First-principles data

Q: What does r2SCAN give for ScGaAl2N4 (Pmm2) (-1% biaxial strain in the (001) plane)?
A: The lowest optical phonon at the zone centre (negative if imaginary) is 150.6 cm⁻¹, the mean electronic relative permittivity is 5.163 and the long-wavelength refractive index (mean over directions) is 2.272.

Task: estimate the LDA result for Ni5Ag (Cmmm) (remark: doubtful: it includes the strain energy of another functional's geometry).
Answer: formation energy 0.2 eV per atom

Task: estimate the PBEsol+D3(BJ) result for Cd2SnSiAs4 (I-42m) (remark: doubtful: it includes the strain energy of another functional's geometry).
Answer: formation energy 0.0 eV per atom

Q: What does optPBE-vdW give for In2IBr (P-1)?
A: The formation energy is -0.7 eV per atom.

Q: What does PET-OMat-S (machine-learned potential) give for In4AlPAs4 (R3m)?
A: The elastic constant C44 is 25.59 GPa, the Poisson's ratio (Hill average) is 0.272, the Vickers hardness (empirical estimate) is 4.320 GPa, the longitudinal speed of sound in a polycrystal is 4.316 km/s, the transverse speed of sound in a polycrystal is 2.417 km/s and the elastic Debye temperature is 264.7 K.

Task: estimate the r2SCAN result for RbCO3 (R-3c) (ε_biax = -2.4% in the (11-20) plane) (remark: doubtful: the average over energy may be far from the value at the Fermi level itself, and can even change the other way).
Answer: density of states within about 0.2 eV of the Fermi level 1.101 states/eV per atom

Q: What does PBEsol give for CaNbOsGa (F-43m)?
A: The mean electron effective mass is 0.15 electron masses.

Q: What does PET-OMat-S (machine-learned potential) give for Cd4Se2STe (Pm)?
A: The volume is 30 Å³ per atom.

Task: estimate the PET-MAD-S 1.6 (machine-learned potential) result for Ba2MgBi2 (Cmc2_1).
Answer: lowest optical phonon at the zone centre (negative if imaginary) 39.58 cm⁻¹, mean lattice thermal conductivity at 300 K 1.221 W/(m K) and mean lattice thermal conductivity at 300 K with a single isotope of each element 1.225 W/(m K)

Task: estimate the r2SCAN result for orthorhombic copper germanide.
Answer: density of states within about 0.2 eV of the Fermi level 0.265 states/eV per atom

Task: estimate the r2SCAN+rVV10 result for discandium carbide (Sc2C) (R-3m).
Answer: volume 18 Å³ per atom

Q: What does SevenNet-0 (machine-learned potential) give for BaRh2Zn3 (P6/mmm) (remark: doubtful: it relaxed to a cell whose proportions differ from the given one's by over 8%)?
A: The lowest optical phonon at the zone centre (negative if imaginary) is 61.83 cm⁻¹.

Task: estimate the r2SCAN-L result for Mg2Y3Al (P-3m1) (on the lattice of Mg2Y3In).
Answer: density of states within about 0.2 eV of the Fermi level 0.924 states/eV per atom

Q: What does SevenNet-l3i5 (machine-learned potential) give for Mg5SSe3Te (R3m)?
A: The shear modulus (Hill average) is 18.14 GPa, the Young's modulus (Hill average) is 47.65 GPa, the elastic constant C11 is 72.93 GPa, the elastic constant C12 is 31.60 GPa, the elastic constant C13 is 25.48 GPa and the elastic constant C33 is 72.37 GPa.

Task: estimate the rVV10 result for MgMoSe4 (C2/c) (ε_biax = -3% in the (010) plane).
Answer: lowest optical phonon at the zone centre (negative if imaginary) -43.98 cm⁻¹

Q: What does PET-OMAD-S (machine-learned potential) give for ZrVGe (P4/nmm)?
A: The lowest optical phonon at the zone centre (negative if imaginary) is 119.2 cm⁻¹.

Q: What does GFN1-xTB (tight binding) give for B2NP (P-4m2) (under an applied pressure of 6 GPa)?
A: The computed band gap is 2.7 eV.

Q: What does PBEsol give for copper indium telluride (CuInTe2) (I-42d) (-3% axial strain in the [100] direction) (remark: without LO-TO splitting)?
A: The highest zone-center phonon frequency is 184 cm⁻¹.

Q: What does PET-OMAD-S+D3(BJ) (machine-learned potential) give for Al5As2Sb3 (I-4m2)?
A: The bulk modulus is 61 GPa.

Q: What does r2SCAN give for Si7Ge9 (P3m1) (+1.6% uniaxial strain along [0001])?
A: The energy relative to the unstrained cell is 3.261 meV/atom and the uniaxial stress, positive in tension is 3.007 GPa.

Q: What does r2SCAN give for MgZr3N (Pmmm) (-1.2% axial strain in the [100] direction)?
A: The lattice constant a is 3.290 Å, the lattice constant b is 4.439 Å, the lattice constant c is 6.500 Å, the density is 5.457 g/cm³, the mean distance to the nearest neighbour is 2.434 Å and the shortest distance from N to its first shell of neighbours is 2.219 Å.

Task: estimate the PET-OMAD-S (machine-learned potential) result for InGaF6 (R-3).
Answer: transverse speed of sound in a polycrystal 2.475 km/s and elastic Debye temperature 338.8 K

Q: What does PBEsol give for V5Au (Cmmm)?
A: The volume is 14 Å³ per atom.

Task: estimate the PBEsol result for Pb7SSe5Te (R3m).
Answer: formation energy -0.5 eV per atom

Task: estimate the LAK result for Sc3HfAl2C2 (P3m1).
Answer: formation energy -0.6 eV per atom

Q: What does HSE06 give for Pb2SSe (I4_1/amd) (under an applied pressure of 2 GPa)?
A: The lowest optical phonon at the zone centre (negative if imaginary) is 26.41 cm⁻¹.

Task: estimate the r2SCAN result for MgZn2SSe2 (Imm2).
Answer: volume 23 Å³ per atom

Q: What does HSE06 give for MgHg3S2Te2 (R3m) (ε_biax = -1% in the (0001) plane)?
A: The volume is 30 Å³ per atom.

Task: estimate the r2SCAN result for scandium nitride (ScN) (P-6m2).
Answer: density 4.200 g/cm³, mean distance to the nearest neighbour 2.273 Å, lattice constant a 3.092 Å, lattice constant c 2.815 Å and mean distance from the Sc site to its 6 nearest neighbours 2.273 Å
Experiment gives ScN (cubic, Fm-3m) a density of 4.21 g/cm³ (theoretical density).

Task: estimate the HISS result for Ba2IrZnN (P4/mmm).
Answer: volume 25 Å³ per atom

Task: estimate the TASK result for Cu3Au3As2 (Fmmm) (remark: doubtful).
Answer: hole mass (harmonic mean over directions) 0.538 m_e

Task: estimate the PBEsol result for Rb2TeSOF4 (Cm).
Answer: transverse speed of sound in a polycrystal 1.354 km/s and elastic Debye temperature 166.1 K